When TaW$_2$Mo (space group C2/m) is calculated with DFT-r2SCAN, the D(E) averaged from about 0.2 eV below to about 0.2 eV above E$_F$ is 0.344 states/eV per atom, the average electron speed at the Fermi level is 7.787 10⁵ m/s, the isotropically averaged Drude plasma energy is 6.620 eV and the mean ρ$_0$ × λ over crystal directions is 10.78 10⁻¹⁶ Ω m². We ran DFT-PBEsol on MnCuGa (space group P6$_3$/mmc) ((11$\bar{2}$0) in-plane biaxial strain of +1.6%) and found that its D(E) averaged from about 0.2 eV below to about 0.2 eV above E$_F$ is 0.595 states/eV per atom, its spin polarisation of the electronic states near the Fermi level is -33.85 %, its largest atomic spin magnetic moment is 2.979 μB, its ΔE vs. the undeformed cell is 5.184 meV per atom and its average in-plane stress (σ$_{xx}$ + σ$_{yy}$)/2 (tensile > 0) is 3.868 GPa. When Ti$_3$TaZn$_2$ (space group P$\bar{3}$m1) is calculated with r²SCAN+SOC, the D(E) averaged from about 0.2 eV below to about 0.2 eV above E$_F$ is 1.184 states/eV per atom. We ran OFR2 on Ti$_3$Nb$_3$Ir$_2$ (space group Pmm2) and found that its D(E) averaged from about 0.2 eV below to about 0.2 eV above E$_F$ is 0.886 states/eV per atom. We ran HSEsol+SOC on YZrIr$_2$Al (space group I$\bar{4}$m2) (ε_[001] = -2.4%, uniaxial) and found that its D(E) averaged from about 0.2 eV below to about 0.2 eV above E$_F$ is 0.527 states/eV per atom and its uniaxial stress (tension positive) is -3.319 GPa. When Zr$_2$NbIr (space group Ama2) is calculated with AM05, the D(E) averaged from about 0.2 eV below to about 0.2 eV above E$_F$ is 0.973 states/eV per atom. When Si$_3$C (space group Imm2) is calculated with DFT-HSE06, the D(E) averaged from about 0.2 eV below to about 0.2 eV above E$_F$ is 0.051 states/eV per atom. When Mg$_6$AgGa$_2$ (space group P$\bar{6}$2m) is calculated with optB88-vdW, the D(E) averaged from about 0.2 eV below to about 0.2 eV above E$_F$ is 0.364 states/eV per atom. When BaCu$_2$InS$_4$ (space group I222) is calculated with DFT-r2SCAN, the D(E) averaged from about 0.2 eV below to about 0.2 eV above E$_F$ is 0.417 states/eV per atom. We ran r²SCAN+SOC on FeIr$_7$ (space group Fm$\bar{3}$m) (remark: not the ground state; doubtful) and found that its D(E) averaged from about 0.2 eV below to about 0.2 eV above E$_F$ is 0.794 states/eV per atom. We ran vdW-DF-C09 on Fe$_4$Ir (space group I4/m) (ε_[110] = +3%, uniaxial) and found that its D(E) averaged from about 0.2 eV below to about 0.2 eV above E$_F$ is 0.844 states/eV per atom, its spin polarisation of the electronic states near the Fermi level is 14.79 % and its largest atomic spin magnetic moment is 2.616 μB. When TiNbSb (space group I4/mmm) is calculated with WC, the D(E) averaged from about 0.2 eV below to about 0.2 eV above E$_F$ is 0.729 states/eV per atom. When Ca$_2$PdAgP$_2$ (space group P$\bar{6}$m2) is calculated with SCAN, the D(E) averaged from about 0.2 eV below to about 0.2 eV above E$_F$ is 0.224 states/eV per atom. We ran HISS on Rh2PdAl (space group P4/mmm) and found that its D(E) averaged from about 0.2 eV below to about 0.2 eV above E$_F$ is 0.447 states/eV per atom and its average electron speed at the Fermi level is 6.360 10⁵ m/s. When Sn$_2$Zn$_3$SeTe$_4$ (space group R$\bar{3}$m) is calculated with DFT (LDA) (remark: doubtful), the D(E) averaged from about 0.2 eV below to about 0.2 eV above E$_F$ is 0.221 states/eV per atom. We ran DFT-PBEsol on Sr$_2$AgAl (space group Fm$\bar{3}$m) (fixed Sr$_2$AgZn cell) and found that its D(E) averaged from about 0.2 eV below to about 0.2 eV above E$_F$ is 0.766 states/eV per atom, its average electron speed at the Fermi level is 4.272 10⁵ m/s, its isotropically averaged Drude plasma energy is 4.103 eV and its mean ρ$_0$ × λ over crystal directions is 15.86 10⁻¹⁶ Ω m².